crystal, space group, system, method, remark, result
RuRh5Al6, Immm, "Sn substituting for Al (next to 6 Rh and 2 Ru), 1 in 12", PBEsol, doubtful, average DOS within approximately ±0.4 eV of the Fermi level 0.283 states/eV per atom
Mg2RhAl4Ge2, C2/m, "neutral Al vacancy, 36-atom cell", r2SCAN, -, average nearest-neighbor outward relaxation at the defect site -0.059 Å; largest atomic shift in the host crystal 0.204 Å
CeGaO3 (cerium gallium oxide), "Pnma, no. 62", "(100) surface, film thickness 8.2 Å", SevenNet-l3i5 (machine-learned potential), -, specific surface energy 0.76 J/m2
CaRu2P2 (calcium ruthenium phosphide), "I4/mmm, no. 139", "K incorporated on the Ca sublattice (K_Ca), 1-in-5 replacement", HISS, -, average DOS within approximately ±0.4 eV of the Fermi level 0.195 states/eV per atom
intermetallic NbPd9Ag2, "P4/mmm, no. 123", "Pt incorporated on the Pd sublattice (Pt_Pd) (site 1 of 4), 1-in-18 replacement", HSE06, -, substitutional energy -0.29 eV
Heusler AlPd2Sc, -, "Si incorporated on the Al sublattice (Si_Al), 1-in-8 replacement", r2SCAN, -, substitutional energy 0.61 eV
TaWS4, P-6m2, "V substituting for W, 1 in 4", vdW-DF-cx, -, average DOS within approximately ±0.4 eV of the Fermi level 0.463 states/eV per atom
La2MnCo3As4 (lanthanum manganese cobalt arsenide), "P-4m2, no. 115", "P incorporated on the As sublattice (P_As) (site 2 of 3), 1-in-16 replacement", PBEsol, not the ground state, average DOS within approximately ±0.4 eV of the Fermi level 0.681 states/eV per atom; spin polarization near EF 0.04 %; net spin magnetisation per cell 11.72 μB; largest single-site spin moment (m_max) 2.913 μB
K2MnI5 (potassium manganese iodide), "I4mm, no. 107", "(100) surface, film thickness 8.3 Å", PBEsol, -, CBM depth below vacuum 5.00 eV
SrMgSi (strontium magnesium silicide), "Pnma, no. 62", "(100) surface, film thickness 15.5 Å", HSE12s, -, CBM depth below vacuum 4.18 eV
AuCuTeSe3, P21/m, -, r2SCAN, -, a-axis lattice constant 4.746 Å; lattice constant b 7.522 Å; unit-cell edge length c 8.287 Å
Al2Ga6P3As5, "Pm, no. 6", "neutral missing As atom (v_As) (site 2 of 5), 32-atom host supercell", AM05, doubtful, net spin magnetisation per cell 0.478 μB; largest single-site spin moment (m_max) 0.085 μB